Computed values

Compound  Symmetry  System  Functional  Remark  Result
scandium nickel germanide Sc9Ni5Ge8  #71  structure optimized with r2SCAN, axes chosen so that c > b > a  r²SCAN+SOC  -  mean Fermi velocity 2.95 ×10⁵ m/s
MoBr3(ads) → MoBr2(ads) + Br(ads) on the Mo(110) surface  -  -  harmonic transition-state theory on rev-vdW-DF2  this method missed its lab check on barriers; no saddle, as the path falls straight to the products; a reactant or product has no intact minimum; further bonds break past the saddle  log10 of the backward rate constant in s⁻¹ (300 °C, per site at unit coverages) 8.0